DFT results

| Compound | Space group | System | Method | Defect formation energy at the valence band maximum (q = +2) [eV] | Defect formation energy at the valence band maximum (q = +1) [eV] | Defect formation energy at the valence band maximum (q = 0) [eV] | Defect formation energy at the valence band maximum (q = -1) [eV] | Defect formation energy at the valence band maximum (q = -2) [eV] |
|---|---|---|---|---|---|---|---|---|
| rhombohedral Ba3(PO4)2 | R-3m, no. 166 | oxygen self-interstitial, in the growth that favours it most | r²SCAN with HSE06 band edges | 1.41 | 1.73 | 2.84 | 6.08 | 9.95 |